Calculated properties

DFT-PBE run on trigonal FeNi5 (P-3m1, trigonal), pressure: 6 GPa finished: dilatation ΔV/V = -2.859 %
DFT-PBE run on rhombohedral Ni4FeRu3 (R-3m, rhombohedral), pressure: 5 GPa finished: dilatation ΔV/V = -2.137 %
DFT-PBEsol run on TaNb4N5 (R-3m), at 8 GPa finished: dilatation ΔV/V = -2.237 %
DFT-PBEsol run on KCsClI (P4/mmm), at 2 GPa finished: dilatation ΔV/V = -11.44 %
DFT (r2SCAN) run on tetragonal PbZnSSe (P4/mmm, tetragonal), pressure: 6 GPa finished: dilatation ΔV/V = -7.713 %
DFT-PBEsol run on stannite-type Cu2CdSnTe4, pressure: 0.5 GPa finished: dilatation ΔV/V = -0.951 %
DFT-PBEsol run on TaMoCo6 (P4/mmm), at 2.5 GPa finished: dilatation ΔV/V = -0.860 %
DFT-PBEsol run on TaVSe5 (I4mm), at 1.5 GPa finished: dilatation ΔV/V = -3.206 %
DFT-PBE run on tetragonal cadmium indium selenide (CdIn2Se4) (I-42m, tetragonal), pressure: 4.5 GPa finished: dilatation ΔV/V = -11.73 %
DFT-PBEsol run on rhombohedral Li2Cd2NAs (R3m, rhombohedral), pressure: 15 GPa finished: dilatation ΔV/V = -14.60 %
DFT (r2SCAN) run on trigonal SnSi3 (P3m1, trigonal), pressure: 6 GPa finished: dilatation ΔV/V = -6.699 %
DFT-PBEsol run on rhombohedral KBe2BO3F2 (R32, rhombohedral), pressure: 5 GPa finished: dilatation ΔV/V = -16.29 %